Relaxed structures from a DFT study of As on N's site next to Zn on Ga's site in GaN (P63mc)

They can include metastable forms, forms that only their symmetry keeps from distorting, and reference structures, such as a clean host or a free molecule. Many lattices were held, and may come from another functional. Learned potentials proposed many of the starting structures, and made any amorphous part.

A supercell with the defect (1 As, 77 Ga, 77 N and 1 Zn atoms, net moment 1 μB), relaxed in HSE06:
156
Lattice="11.1438 -2.7574 5.1846 -1.592 -8.2721 10.3692 6.3679 -5.5148 -10.3692" pbc="T T T"
N 7.957 -6.432 -8.411
Ga 6.356 -7.354 -7.795
N 6.362 -7.351 -5.846
N 9.568 -7.364 -5.844
N 12.734 -7.343 -5.797
N 4.766 -4.606 -5.846
Ga 7.966 -6.462 -5.254
Ga 6.376 -9.177 -5.185
Ga 9.55 -9.193 -5.174
Ga 4.78 -6.433 -5.189
Ga 11.139 -6.429 -5.18
N 7.967 -6.474 -3.313
N 6.335 -3.65 -3.314
N 6.369 -9.188 -3.23
N 9.552 -9.198 -3.225
N 12.734 -9.191 -3.227
N 15.91 -9.197 -3.244
N 4.788 -6.427 -3.228
N 11.135 -6.436 -3.231
N 3.184 -3.676 -3.233
Ga 7.992 -4.577 -2.945
Ga 4.776 -10.11 -2.597
Ga 7.958 -10.112 -2.593
Ga 11.148 -10.116 -2.594
Ga 14.324 -10.114 -2.593
Ga 9.551 -7.359 -2.592
Ga 12.729 -7.353 -2.587
Ga 15.906 -7.363 -2.61
Ga 6.381 -7.347 -2.6
Ga 4.783 -4.585 -2.601
As 8.011 -4.562 -0.655
N 11.257 -4.642 -0.674
N 6.356 -12.869 -0.639
N 4.76 -10.127 -0.644
N 7.955 -10.113 -0.638
N 11.172 -10.138 -0.643
N 14.337 -10.112 -0.638
N 6.352 -7.396 -0.638
N 9.6 -7.444 -0.636
N 12.745 -7.369 -0.634
N 3.195 -7.346 -0.637
N 4.724 -4.58 -0.637
N 3.168 -1.831 -0.636
Ga 4.764 -11.957 0.005
Ga 11.154 -11.96 -0.005
Ga 7.941 -11.942 -0.003
Ga 14.329 -11.946 -0.003
Ga 9.588 -9.257 0
Ga 6.344 -9.231 -0.005
Ga 12.747 -9.199 -0.001
Ga 4.786 -6.424 0.011
Ga 11.152 -6.439 0.001
Ga 14.329 -6.439 -0.007
Ga 3.13 -3.672 0
Ga 1.579 -0.915 0.005
Ga 7.996 -6.711 0.126
Ga 6.144 -3.506 0.127
N 9.544 -14.698 1.948
N 11.15 -11.951 1.947
N 3.185 -9.187 1.946
N 6.362 -9.196 1.944
N 4.77 -11.951 1.957
N 7.957 -11.945 1.952
N 14.332 -11.945 1.954
N 9.566 -9.204 1.952
N 12.744 -9.196 1.954
N 7.958 -6.495 2.039
N 1.595 -6.432 1.954
N 4.779 -6.431 1.964
N 11.142 -6.441 1.96
N 3.17 -3.68 1.953
N 6.313 -3.648 2.04
N 9.563 -3.671 2.083
Ga 6.366 -12.866 2.582
Ga 9.558 -12.863 2.575
Ga 12.741 -12.866 2.589
Ga 4.771 -10.108 2.578
Ga 7.962 -10.1 2.575
Ga 11.156 -10.119 2.593
Ga 14.338 -10.107 2.593
Ga 3.181 -7.353 2.592
Ga 6.345 -7.374 2.632
Ga 9.576 -7.376 2.631
Ga 12.737 -7.357 2.586
Ga 1.583 -4.597 2.599
Ga 4.744 -4.603 2.634
Ga 7.95 -4.602 2.579
Ga 11.151 -4.612 2.626
Ga 3.185 -1.841 2.58
Ga 6.359 -1.807 2.633
N 6.375 -12.862 4.542
N 9.575 -12.874 4.517
N 12.741 -12.864 4.542
N 1.634 -10.116 4.542
N 4.784 -10.095 4.522
N 7.968 -10.085 4.518
N 11.15 -10.112 4.543
N 12.713 -7.36 4.541
N 3.184 -7.349 4.547
N 7.942 -4.606 4.547
N 14.316 -15.618 4.574
N 6.355 -7.361 4.572
N 9.553 -7.357 4.57
N 1.593 -4.592 4.551
N 4.765 -4.603 4.574
N 11.145 -4.606 4.574
Ga 4.748 -11.931 5.115
Ga 8.003 -11.923 5.104
Ga 12.73 -14.695 5.2
Ga 11.153 -11.948 5.18
Ga 14.327 -11.943 5.179
Ga 3.202 -9.185 5.185
Ga 6.373 -9.199 5.189
Ga 9.562 -9.193 5.189
Ga 12.739 -9.194 5.185
Ga 1.594 -6.43 5.185
Ga 4.77 -6.439 5.204
Ga 7.952 -6.437 5.188
Ga 11.136 -6.44 5.2
Ga 6.364 -3.677 5.188
Ga 9.536 -3.685 5.168
N 8.027 -11.912 7.031
N 12.727 -14.701 7.146
N 11.159 -11.945 7.128
N 3.181 -9.186 7.138
N 6.366 -9.201 7.137
N 9.563 -9.186 7.135
N 1.585 -6.434 7.138
N 4.774 -6.441 7.15
N 7.956 -6.439 7.143
N 11.142 -6.436 7.145
Ga 9.563 -12.864 7.77
Ga 12.741 -12.865 7.776
Ga 1.592 -10.11 7.775
Ga 4.772 -10.109 7.775
Ga 7.97 -10.108 7.772
Ga 11.146 -10.112 7.775
Ga -0.008 -7.356 7.773
Ga 6.368 -7.363 7.782
Ga 9.55 -7.352 7.776
Ga 3.177 -7.349 7.776
N 11.151 -10.109 9.732
N 4.72 -10.023 9.731
N 7.978 -10 9.697
N 3.165 -7.318 9.728
N 6.37 -7.35 9.733
N 9.567 -7.321 9.729
Ga 11.2 -11.957 10.364
Ga 6.371 -9.19 10.372
Ga 3.141 -9.133 10.367
Ga 9.573 -9.144 10.363
Zn 8.346 -11.733 10.537
N 11.143 -11.953 12.324
N 6.362 -9.192 12.331
N 9.547 -9.189 12.323
Ga 7.95 -10.099 12.995
